Simulation summary

Task: estimate the r²SCAN+rVV10 result for La$_{4}$GeTeSe$_{2}$ [#10].
Answer: plasma frequency 3.45 eV, rms Fermi velocity 5.79 ×10⁵ m/s, resistivity times mean free path 24.9 ×10⁻¹⁶ Ω m², lowest plasma frequency 3.15 eV, highest plasma frequency 3.72 eV and resistivity times mean free path along best axis 22.4 ×10⁻¹⁶ Ω m²

Q: What does r2SCAN give for Zr$_{2}$NH$_{2}$ [#164]?
A: The plasma frequency is 6.22 eV, the rms Fermi velocity is 6.73 ×10⁵ m/s, the resistivity times mean free path is 9.36 ×10⁻¹⁶ Ω m², the lowest plasma frequency is 5.76 eV, the highest plasma frequency is 7.06 eV and the resistivity times mean free path along best axis is 7.68 ×10⁻¹⁶ Ω m².

Q: What does r2SCAN give for SrNi$_{2}$IrGa$_{4}$ [#166]?
A: The plasma frequency is 4.22 eV, the rms Fermi velocity is 5.15 ×10⁵ m/s, the resistivity times mean free path is 15.3 ×10⁻¹⁶ Ω m², the lowest plasma frequency is 1.99 eV, the highest plasma frequency is 4.97 eV and the resistivity times mean free path along best axis is 11.5 ×10⁻¹⁶ Ω m².

Q: What does r2SCAN give for La$_{6}$Co$_{2}$Ru [#12]?
A: The plasma frequency is 2.30 eV, the rms Fermi velocity is 2.84 ×10⁵ m/s, the resistivity times mean free path is 28.5 ×10⁻¹⁶ Ω m², the lowest plasma frequency is 2.05 eV, the highest plasma frequency is 2.43 eV and the resistivity times mean free path along best axis is 26.1 ×10⁻¹⁶ Ω m².

Task: estimate the r2SCAN result for Ag$_{4}$Ga$_{2}$Al [#2].
Answer: plasma frequency 6.92 eV, rms Fermi velocity 10.9 ×10⁵ m/s, resistivity times mean free path 11.8 ×10⁻¹⁶ Ω m², lowest plasma frequency 6.29 eV, highest plasma frequency 7.31 eV and resistivity times mean free path along best axis 10.6 ×10⁻¹⁶ Ω m²

Task: estimate the r2SCAN result for BaSr$_{3}$Ni [#221].
Answer: plasma frequency 2.63 eV, rms Fermi velocity 4.24 ×10⁵ m/s, resistivity times mean free path 31.6 ×10⁻¹⁶ Ω m² and spin polarisation of current -34 %

Task: estimate the r2SCAN result for ScCrRh$_{4}$Ga$_{2}$ [#123].
Answer: plasma frequency 1.54 eV, rms Fermi velocity 1.69 ×10⁵ m/s, resistivity times mean free path 41.1 ×10⁻¹⁶ Ω m², lowest plasma frequency 1.44 eV, highest plasma frequency 1.58 eV and resistivity times mean free path along best axis 40.7 ×10⁻¹⁶ Ω m²

Q: What does r2SCAN give for CoCu$_{2}$Al$_{3}$ [#123]?
A: The plasma frequency is 5.99 eV, the rms Fermi velocity is 10.2 ×10⁵ m/s, the resistivity times mean free path is 14.5 ×10⁻¹⁶ Ω m², the lowest plasma frequency is 5.11 eV, the highest plasma frequency is 6.38 eV and the resistivity times mean free path along best axis is 12.9 ×10⁻¹⁶ Ω m².

Q: What does r2SCAN give for Hf$_{3}$Nb$_{2}$B$_{6}$ [#65]?
A: The plasma frequency is 4.28 eV, the rms Fermi velocity is 5.34 ×10⁵ m/s, the resistivity times mean free path is 15.6 ×10⁻¹⁶ Ω m², the lowest plasma frequency is 2.95 eV, the highest plasma frequency is 5.53 eV and the resistivity times mean free path along best axis is 9.26 ×10⁻¹⁶ Ω m².

Q: What does r²SCAN+rVV10 give for Ca$_{3}$Y$_{2}$ScTe$_{6}$ [#12]?
A: The plasma frequency is 3.53 eV, the rms Fermi velocity is 5.55 ×10⁵ m/s, the resistivity times mean free path is 23.0 ×10⁻¹⁶ Ω m², the lowest plasma frequency is 2.84 eV, the highest plasma frequency is 3.95 eV and the resistivity times mean free path along best axis is 18.9 ×10⁻¹⁶ Ω m².

Q: What does r2SCAN give for BaMg$_{2}$PtZn [#107]?
A: The plasma frequency is 4.46 eV, the rms Fermi velocity is 6.03 ×10⁵ m/s, the resistivity times mean free path is 16.5 ×10⁻¹⁶ Ω m², the lowest plasma frequency is 4.37 eV, the highest plasma frequency is 4.51 eV and the resistivity times mean free path along best axis is 15.5 ×10⁻¹⁶ Ω m².

Q: What does r2SCAN give for Hf$_{2}$NiIr$_{3}$Si$_{4}$ [#115]?
A: The plasma frequency is 3.83 eV, the rms Fermi velocity is 4.36 ×10⁵ m/s, the resistivity times mean free path is 15.4 ×10⁻¹⁶ Ω m², the lowest plasma frequency is 3.24 eV, the highest plasma frequency is 4.10 eV and the resistivity times mean free path along best axis is 13.7 ×10⁻¹⁶ Ω m².

Task: estimate the r²SCAN+rVV10 result for La$_{3}$ZnN [#62].
Answer: plasma frequency 1.60 eV, rms Fermi velocity 2.54 ×10⁵ m/s, resistivity times mean free path 55.5 ×10⁻¹⁶ Ω m², lowest plasma frequency 1.47 eV, highest plasma frequency 1.81 eV and resistivity times mean free path along best axis 46.0 ×10⁻¹⁶ Ω m²

Q: What does r2SCAN give for Zr4AuAlN2 [P-6m2]?
A: The plasma frequency is 3.41 eV, the rms Fermi velocity is 4.32 ×10⁵ m/s, the resistivity times mean free path is 19.6 ×10⁻¹⁶ Ω m², the lowest plasma frequency is 2.13 eV, the highest plasma frequency is 3.90 eV and the resistivity times mean free path along best axis is 15.4 ×10⁻¹⁶ Ω m².

Task: estimate the r2SCAN result for Mg$_{6}$PdGa [#139].
Answer: plasma frequency 6.30 eV, rms Fermi velocity 10.3 ×10⁵ m/s, resistivity times mean free path 13.2 ×10⁻¹⁶ Ω m², lowest plasma frequency 5.71 eV, highest plasma frequency 6.57 eV and resistivity times mean free path along best axis 12.2 ×10⁻¹⁶ Ω m²

Task: estimate the r2SCAN result for SrRuGa [#129].
Answer: plasma frequency 3.18 eV, rms Fermi velocity 4.18 ×10⁵ m/s, resistivity times mean free path 20.7 ×10⁻¹⁶ Ω m², lowest plasma frequency 2.40 eV, highest plasma frequency 3.50 eV and resistivity times mean free path along best axis 17.1 ×10⁻¹⁶ Ω m²